According to ωB97M-V//ωB97X-D3(BJ), the gas-phase adduct of ScBr<sub>3</sub> with CH<sub>3</sub>CH<sub>2</sub>OH preceding protonolysis to Sc(CH<sub>3</sub>CH<sub>2</sub>O)Br<sub>2</sub> and HBr (singlet spin state) (remark: not checked against measurements) has an enthalpy at 298 K with respect to the infinitely separated reactants of -148.7 kJ mol⁻¹.
At the LC-ωPBE-D3(BJ)/SMD//B3LYP-D4 level, H<sub>2</sub>SO<sub>4</sub>-induced splitting of In(OH)<sub>2</sub>(H<sub>2</sub>O)-OIn(OH)<sub>2</sub>(H<sub>2</sub>O) (In<sub>2</sub>O<sub>3</sub> model cluster) at its In–O bond under aqueous conditions (3 extra explicit H2O, [preassociated etchant] = 1 M, via initial coordination of the entering group to the metal) (remark: this method missed its lab check; includes the metal's uptake of water; the metal may hold too few waters; forms with a further bridge, which can be much lower, were left out) shows a relative Gibbs energy ΔG of the intermediate (bond uncleaved, incoming non-water group bound to the metal, 25 °C, separated reactants as zero) of -152.1 kJ mol⁻¹, a G(TS2) − G(separated reactants) for the In–O bond-breaking step at 25 °C of -94.6 kJ mol⁻¹ and a Gibbs free energy of the product complex relative to the separated reactants at 25 °C of -117.0 kJ mol⁻¹.
At the r²SCAN+rVV10 level, the band of the symmetric Si-C stretch of CH3 bonded to Mo and Si (one mode per cell) at the reacting site before the step Cl* + SiMe3* → SiMe3Cl (earlier: SiMe3Cl dissociates at its bond to Cl) on pristine Mo(110) (supercell cross-section 1.1 nm²) (remark: such values missed their lab check in r2SCAN+rVV10) shows a harmonic frequency of 594 cm⁻¹ and a harmonic frequency ω of the deuterated analog (D for H) of 557 cm⁻¹.
At the rev-vdW-DF2 level, the band of the O-H stretch of weakly hydrogen-bonded OH bonded to Si (the 2nd highest in wavenumber of 3 such; one mode per cell) at the reacting site after the step Zr-O-H* + HfCl4 → Zr-O-HfCl3* + HCl (earlier: ZrCl4 binds at O-H and loses Cl as HCl, then H2O replaces the grafted group's Cl with OH, releasing HCl (three times)) on (101) surface of α-cristobalite SiO<sub>2</sub> with 4.9 Q³ silanols/nm² (supercell cross-section 1.6 nm²) (remark: such values missed their lab check in r2SCAN+rVV10; the product may have lower forms) shows a harmonic frequency of 3547 cm⁻¹.
According to binary-encounter-Bethe (BEB) theory on G0W0 levels//ωB97X-D3(BJ), gaseous HfF(NMe2)2 (name: bis(dimethylamido)fluorohafnium) (remark: not checked against measurements) has a total cross section for ionization by electron impact at 50 eV of 22.1 Å², a total cross section for ionization by electron impact at 70 eV of 23.4 Å², a total cross section for ionization by electron impact at 100 eV of 22.8 Å², a total cross section for ionization by electron impact at 200 eV of 18.3 Å², a total cross section for ionization by electron impact at 500 eV of 10.8 Å² and a total cross section for ionization by electron impact at 1000 eV of 6.57 Å².
At the PBE0-D3(BJ) on r²SCAN+rVV10 geometries level, one HCl molecule in amorphous GeSe2 (at one cell's bottleneck, in a ring of 10 Ge and 10 Se atoms, centred 2.49 Å from the nearest atom of the undisturbed glass, closest contact H to Se 2.03 Å) (remark: not checked against measurements; a learned potential made the glass) shows a bottleneck energy of the easiest permeation path through the glass, relative to the permeant in vacuum of 0.22 eV and an activation energy for diffusion, from the most stable site to the top of the easiest path through the glass of 0.74 eV.
At the r²SCAN+rVV10 on r²SCAN geometries level, Ge interstitial in a-Ta<sub>2</sub>O<sub>5</sub> (energetically preferred site of each cell, arithmetic mean over cells) (remark: not checked against measurements; a learned potential made the glass; a charge between them is left out, as it didn't stay on the guest) shows a (4+/2+) level relative to the valence band maximum of 2.11 eV.
At the transition-state theory with Eckart tunneling on PBE0-D3(BJ)//ωB97X-D3(BJ) level, the gas-phase ligand exchange Rh(CH2CHCH2)(CO)2 + SiCl(CH3)3 → RhCl(CO)2 + Si(CH2CHCH2)(CH3)3 (remark: not checked against measurements) shows a common logarithm of the high-pressure limiting rate coefficient in cm³ molecule⁻¹ s⁻¹ at 100 °C of -32.1, a common logarithm of the high-pressure limiting rate coefficient in cm³ molecule⁻¹ s⁻¹ at 200 °C of -28.7, a common logarithm of the high-pressure limiting rate coefficient in cm³ molecule⁻¹ s⁻¹ at 300 °C of -26.5 and a common logarithm of the high-pressure limiting rate coefficient in cm³ molecule⁻¹ s⁻¹ at 400 °C of -25.0.
At the HSE level, H_i in a-In-Al-Zn-O (In:Al:Zn = 3:1:2) (remark: a learned potential made the glass; not checked against measurements; the RPA puts such levels lower in energy; some of its traps are shallow in r2SCAN, and may ionise in a larger cell) shows a σ of ε(+1/-1) over sites of 0.21 eV and a site-to-site variation (standard deviation) of the +1/-1 level, after any energetically favourable hop at each charge of 0.18 eV.
According to HSE, an interstitial O atom close to the interface between SiO<sub>2</sub> and 4H-SiC(11-20) (d = 0.6 Å from interface 1 into a-SiO<sub>2</sub>, bonding: 2 Si (q = +2), 2 Si (q = -2)) (remark: one site in one model; the defect moves or rebonds away from this site) has a net spin magnetic moment in charge state +2 of 0.00 μ_B, a length of the shortest bond formed by the O atom, with Si, charge state +2 of 1.622 Å and an IAO-based partial atomic charge on O at total charge +2 of -0.88 e.
According to r²SCAN+rVV10, the band of the C-H stretch of CH bonded to two C and Ru (5 modes per cell) at the reacting site after the step RuCp2 → Ru(C5H5)* + C5H5* on pristine Cu(111) (supercell cross-section 0.9 nm²) (remark: the product may have lower forms) has a mean length of the bonds involved in the stretch of 1.081 Å and a Cartesian spring constant between the bonded atoms along the internuclear axis of 33.9 eV/Å².
At the G0W0@ωB97X-D3(BJ)//ωB97X-D3(BJ) level, gaseous Rh(MeCp)(C2H4) (name: (ethylene)(methylcyclopentadienyl)rhodium) (remark: not checked against measurements) shows an electron binding energy of occupied level 7, numbered downward from the highest with degenerate levels taken together of 10.3 eV, an electron binding energy of occupied level 8, numbered downward from the highest with degenerate levels taken together of 12.3 eV, an electron binding energy of occupied level 9, numbered downward from the highest with degenerate levels taken together of 12.6 eV, an electron binding energy of occupied level 10, numbered downward from the highest with degenerate levels taken together of 13.0 eV, an electron binding energy of occupied level 11, numbered downward from the highest with degenerate levels taken together of 13.0 eV and an electron binding energy of occupied level 12, numbered downward from the highest with degenerate levels taken together of 13.5 eV.